DFT results

Q: What does DFT (r2SCAN) give for Zr2TiN4 (space group Pnma)?
A: The mass per unit volume is 5.84 g/cm3, the energy relative to the most stable decomposition products is 55 meV/atom and the E_coh per atom is 6.75 eV/atom.

Task: estimate the r²SCANh, of the electrons alone, at long wavelengths result for ZnMo3Se4 (space group P1, no. 1).
Answer: index of refraction (n) 3.513 and refractive index anisotropy (Δn) 0.242

Task: estimate the DFT (r2SCAN) result for In2Se3 (space group Cm, no. 8).
Answer: highest hole effective mass in any crystal direction 3.70 m_e, vertical energy spacing from the valence band edge to the next band below 0.27 eV, smallest energy separation to the next band among states near the valence band maximum 0.04 eV and depth of the highest opposite-spin valence state below the valence band maximum 0.00 eV

Task: estimate the hybrid DFT (HSE06) result for ordered CdSe0.5S0.5 (space group P3m1, no. 156) (temperature: 300).
Answer: c-axis lattice thermal conductivity at room temperature from the Boltzmann transport equation with HSE06 10.53 W m-1 K-1